First-principles data

crystal; symmetry; method; remark; mean electron mass [m_e]
ZnCu2SiTe3S; Pc, monoclinic; DFT-PBEsol; -; 0.11
BaSrCa2Se8; P422, tetragonal; PBEsol+D3; -; 0.38
Sr2Sb2O7; C2/m; DFT-HSE06; -; 0.49
GaAl7P2As6; Pm; GLLB-SC; doubtful; 0.34